{"compound": "TaNb6MoC4", "space_group": "P3m1", "system": "neutral Ta-on-Mo antisite, 48-atom cell", "method": "HSE12s", "density of states within about 0.4 eV of the Fermi level [states/eV per atom]": 0.285}
{"compound": "Mg2Cr2Fe4B7C", "space_group": "No. 69", "system": "small pair separation", "method": "r²SCAN", "remark": "doubtful: it includes the strain energy of another functional's geometry", "interaction energy of the pair (negative for attraction) [eV]": 0.870}
{"compound": "LuCuO2", "space_group": "No. 166", "method": "HSE06", "calculated widest gap near the Fermi level [eV]": 3.918, "calculated gap between filled and empty levels [eV]": 3.918}
{"compound": "(100) MgPd2 surface", "space_group": "No. 62", "system": "10.9 Å thick layer", "method": "r²SCAN", "work function [eV]": 4.32}